Crystal  Symmetry  System  Functional  Remark  Result
MgO  No. 225  point defect Be_Mg, charge state 0, optimized geometry with off-center Be  HSE06  -  beryllium–oxygen separation (3 closest O atoms neighbouring Be or its initial position) 1.66 Å; Be–O stretching force constant for the 3 nearest O atoms among the neighbors of Be and of its initial site 4.1 eV/Å²; beryllium–oxygen separation for the 4th to 6th nearest O atoms in the combined coordination environment of Be and its original site 2.56 Å; Be–O stretching force constant for the 4th to 6th nearest O among the neighbors of Be and of its initial site -2.7 eV/Å²
Zn(C2H5)2 + OH → Zn(C2H4)(C2H5) + H2O (abstraction, gas phase)  -  -  PW6B95-D3(BJ)//ωB97X-D3(BJ)  -  H(products) − H(reactants) at 298 K -104.7 kJ/mol
thermal ALD of RuSi on Ru/Si-terminated CsCl-type RuSi(110) from Ru(C6H6)(chd), then Si3H8  -  doses: 10 Pa for 2 s then 100 Pa for 10 s, with 5 s purges, chd: 1,3-cyclohexadiene  a mean-field microkinetic model on rev-vdW-DF2 (worse than guessing on published processes)  this model missed its lab check; growth from the precursor alone may be false; the model has no sink for the precursor's carbon, so any that stays limits growth; no growth of RuSi, with solid SiC favoured; that may be false, as this functional puts deposition too far uphill  net Ru loading per cycle at T = 100 °C 0.00 atoms/nm²; net Si loading per cycle at T = 100 °C 0.00 atoms/nm²; net Ru loading per cycle at T = 200 °C 0.00 atoms/nm²; net Si loading per cycle at T = 200 °C 0.00 atoms/nm²
4H-SiC  P63mc  interstitial O, in its lowest form at each charge  HSE06  not checked against measurements  Ω_rel at q = 0 9.8 Å^3; dE_f/dε for biaxial strain in the (001) plane, tension positive, q = 0 -48 meV/%; dE_f/dε for uniaxial stress ∥ [100] (ε > 0 in tension, q = 0, min. over orientations) -34 meV/%; highest slope of formation energy vs. tensile strain among defect orientations, uniaxial stress along [100], charge 0 11 meV/%
gaseous Mn(allyl)2  -  name: bis(allyl)manganese  B2GP-PLYP-D3(BJ)//ωB97X-D3(BJ)  not checked against measurements; a ground state's spin is unsure  vertical detachment energy of the anion 0.77 eV
gas-phase reaction Rh(CO)3(NO) → Rh(CO)3 + NO  -  -  a collision-limit estimate on PBE0-D3(BJ)  not checked against measurements  log10 of an upper bound on the high-pressure rate constant in s⁻¹ at 200 °C 3.4; log10 of an upper bound on the high-pressure rate constant in s⁻¹ at 300 °C 6.1; log10 of an upper bound on the high-pressure rate constant in s⁻¹ at 400 °C 8.1
fcc Al Σ99 STGB (tilt axis [1-10], boundary plane (771))  -  -  r2SCAN  this method missed its lab check  interfacial energy of the grain boundary 0.450 J/m^2; GB excess volume per unit area 0.27 Å
Zr  No. 194  point defect N_i, preferred site, N with 6 Zr nearest neighbors, NH3 as N source and H2 as by-product  r2SCAN+rVV10 on rescaled r2SCAN geometries  the same calculation in r2SCAN missed its lab check on heats of solution  heat of solution without zero-point correction -3.29 eV; solution energy including r2SCAN zero-point energy -3.72 eV
the aqueous equilibrium [Ti(OH)4(H2O)2] + C6H9NO6 ⇌ [Ti(C6H6NO6)(OH)(H2O)] + 4 H2O  -  ligand, in any protonation state: nitrilotriacetate  ωB97M-V/SMD//B3LYP-D4 with no outer waters  not checked against measurements, and ωB97M-V/SMD's mean absolute error on binding constants is 8.1 log units  log10 equilibrium constant (25 °C) 19.6; standard reaction Gibbs energy at 25 °C -112.1 kJ/mol
silanol-terminated alpha-cristobalite SiO2 (101) surface, 4.9 OH nm⁻², all single silanols  -  etch step (*O)3Si(OH) + HF(g) → (*O)2SiF(OH) + *OH (HF breaking the Si-O back bond, with a neighbouring group of the surface as the proton's relay), surface area of 1.63 nm² per cell  ωB97M-V//r2SCAN+rVV10 with a CCSD(T) cluster correction  r2SCAN+rVV10 missed its lab check on barriers; a lower path may exist  activation energy from the adsorbed state 2.26 eV; transition state energy with respect to the separated reactants 1.64 eV; transition-state energy relative to the final state, ETS − EFS 1.38 eV
bare Ru(0001) surface  -  MoO2Cl2 adsorbed on a full inhibitor layer of butanethiol (bound by BuSH → C4H9S* + ½ H2; 5.7 per nm²), less one molecule per cell,, A = 1.57 nm² per cell  transition-state theory on optB88-vdW//r2SCAN+rVV10  not checked against measurements; it binds more strongly between the inhibitors; the adsorbed precursor is ionized, so this holds only at about one per cell; with estimated vibrations  activation energy of non-dissociative desorption at 400 °C (Arrhenius) 0.91 eV; base-10 logarithm of the rate constant for desorption of the intact molecule in s⁻¹ at 250 °C 7.6; base-10 logarithm of the rate constant for desorption of the intact molecule in s⁻¹ at 400 °C 9.6; base-10 logarithm of the rate constant for desorption of the intact molecule in s⁻¹ at 550 °C 10.8
gaseous InMe(dmp)  -  name: (3-dimethylaminopropyl)(methyl)indium  ωB97M-V//ωB97X-D3(BJ)  -  In 5p contribution to the orbital from which the electron is removed in vertical ionisation 44 %; In 5s contribution to the orbital from which the electron is removed in vertical ionisation 24 %; C 2p contribution to the orbital from which the electron is removed in vertical ionisation 17 %; H 1s contribution to the orbital from which the electron is removed in vertical ionisation 4 %; share of the vertical-ionization hole orbital not accounted for by the isolated atoms' occupied shells 7 %; rms radius of the orbital vacated by ionization without geometry relaxation 2.0 Å